| compound | symmetry | case | theory | remark | surface energy [J/m²] |
|---|---|---|---|---|---|
| BaO3 | Aea2 | (010) facet, film thickness 14.3 Å | PET-OMat-S (machine-learned potential) | - | 0.4 |
| ZnCuHf4 | P4/mcc | (101) facet, film thickness 5.9 Å | BEEF-vdW | doubtful: it includes the strain energy of another functional's geometry | 1.8 |
| Sn2Pb3Se5 | R-3m | (11-20) facet, film thickness 6.4 Å | PET-OMAD-S (machine-learned potential) | - | 0.6 |
| Ca4Pt3Ag | R-3m | (10-10) surface, 7.1 Å film | vdW-DF2 | doubtful: it includes the strain energy of another functional's geometry | 0.7 |
| Zn2PdZr2 | P4/mbm | (101) facet, film thickness 10.0 Å | OFR2 | doubtful: it includes the strain energy of another functional's geometry | 1.8 |
| Bi2O2Se | C2/c | (001) surface, 11.5 Å film | r2SCAN | - | 0.4 |
| Y4SiGeS2 | I-4m2 | (100) facet, film thickness 14.1 Å | MACE-MPA-0 (machine-learned potential) | - | 0.8 |
| MgBa2As2 | Cmc2_1 | (100) facet, film thickness 9.1 Å | HSE12s | doubtful: it includes the strain energy of another functional's geometry | 0.8 |